Simulation summary

Within optB88-vdW, Hf3SnSe8 (space group P-3m1) is found to have a density of states within about 0.4 eV of the Fermi level of 0.216 states/eV per atom and an energy of mixing from SnSe2 and HfSe2 in the P-3m1 structure of 37.36 meV/atom.